When tetragonal NiPdPt4 (P4/mmm) is calculated with r2SCAN, the energy of formation is -0.07 eV/atom.
When orthorhombic Mg2NiIn3 (Cmcm) is calculated with r2SCAN, the interband ε2 (0.5 eV) is 85, the interband ε2 (0.75 eV) is 56, the interband ε2 (1 eV) is 45, the interband ε2 (1.25 eV) is 36, the interband ε2 (1.5 eV) is 34 and the interband ε2 (2 eV) is 33.
We ran r2SCAN+rVV10 on monoclinic Rb2SiOSe2 (C2/m) and found that its energy above hull is 76 meV/atom, its cohesive energy is 4.09 eV/atom and its density is 3.51 g/cm³.
When Ca4RhCuZn2 (P-6m2) is calculated with r2SCAN+rVV10, the mean Bader charge (Ca) is 1.13 e, the mean Bader charge (Rh) is -1.73 e, the mean Bader charge (Cu) is -1.11 e and the mean Bader charge (Zn) is -0.83 e.
We ran r2SCAN on Ba2Pd4Zn3Sn (P-4m2) and found that its unscreened plasma energy of free electrons is 4.10 eV, its least unscreened plasma energy over polarisations is 2.48 eV, its lowest plasmon is 10.25 eV, its plasmonic quality −ε1/ε2 at 633 nm is 0.66, its sunlight absorbed by an opaque piece is 35 % and its daylight through a 10 nm film is 36 %.
We ran r2SCAN+rVV10 on triclinic C18H20N2Se2 (P-1) and found that its elastic constant (C44) is 6.9 GPa, its elastic constant (C55) is 10.8 GPa, its elastic constant (C66) is 5.8 GPa, its elastic constant (C14) is 4.0 GPa, its elastic constant (C15) is -3.5 GPa and its elastic constant (C16) is -3.3 GPa.
When Ba2Eu2Cu2Ti2O11 (P4/mmm) is calculated with r2SCAN+U, the states at the Fermi level is 0.31 per eV per atom.
We ran r2SCAN on tetragonal Hf3ZrZnGa11 (P4mm) and found that its absorption of a small sphere in water (400 to 700 nm) is 8.4 μm²/μm³ and its absorption of a small sphere in water (700 to 1350 nm) is 3.7 μm²/μm³.